Computed values

When a Ga atom (bonded to 4 O; 3.82 Å from the defect) at interstitial H (charge +1; as a hydroxyl; nearest metals Ga at 2.3 Å, Zn at 2.5 Å, Ga at 2.5 Å, Ga at 2.5 Å and Zn at 2.8 Å) in a-In–Ga–Zn–O with cation ratio In:Ga:Zn = 1:4:1 is calculated with r2SCAN (remark: such values missed their lab check; a learned potential made the glass), the C_Q (e²qQ/h) of ⁷¹Ga is 13.4 MHz and the quadrupolar asymmetry parameter ηQ is 0.20.